Calculated properties

Task: estimate the MS0 result for ScInCl4Br2 (C2) (remark: doubtful: it includes the strain energy of another functional's geometry).
Answer: energy of mixing from ScCl2Br and InCl2Br in the C2/m structure 8.513 meV/atom